Q: What does r2SCAN+rVV10 give for C17H12Cl5N4Re [P-1]?
A: The dNN(C–H) is 1.08 Å, the shortest N–N distance is 1.30 Å, the dNN(C–N) is 1.35 Å, the shortest C–C distance is 1.38 Å, the dNN(C–Cl) is 1.72 Å and the dNN(Re–N) is 1.73 Å.